First-principles data

TASK gives monoclinic CsRbAgBi in P2_1/m a hole conductivity effective mass (directional harmonic mean) of 2.951 m0.
BLYP gives Ba2La2S5 in Ima2 a hole conductivity effective mass (directional harmonic mean) of 0.716 m0.
r²SCAN+D3(BJ) gives rhombohedral WCl6 in R-3 (+6.75% shear strain between [1-100] and [11-20]) a hole conductivity effective mass (directional harmonic mean) of 2.759 m0, an energy relative to the unstrained structure of 2.788 meV/atom and a shear stress of 0.512 GPa.
PBEsol gives rhombohedral AgBC4PN3 in R3m (+2.4% uniaxial strain along [11-20], other dimensions held) (remark: doubtful) a hole conductivity effective mass (directional harmonic mean) of 2.224 m0.